compound & space group & functional & strongest IR peak position [cm⁻¹] & integrated intensity of the strongest infrared absorption band [km/mol] & total infrared intensity [km/mol] & ω$_{LO}$,max [cm⁻¹] \\
\hline
AgFe$_2$F$_8$ & No. 12 & r²SCAN+U and HSE06 & 488 & 958 & 4036 & 663 \\